DFT results

Formula; Space group; System; Method; Remark; Result
(100)-oriented Ga5 N2 P3 surface; Imm2; 5.4 Å thick; DFT (PBEsol); -; surface energy γ 0.94 J/m²
(001)-oriented MnP-type nickel monosilicide surface; Pnma; 11.0 Å thick; vdW-DF2; -; surface energy γ 1.36 J/m²
Cs1 In3; F222; neutral vacant In site (6-fold site), 24-atom cell, In-rich growth conditions; r2SCAN+SOC; doubtful: it includes the strain energy of another functional's geometry; E_form 1.39 eV
(001)-oriented Nb2 Ta9 surface; C2/m; 10.9 Å thick; HSE12; -; calculated bandgap energy 0.00 eV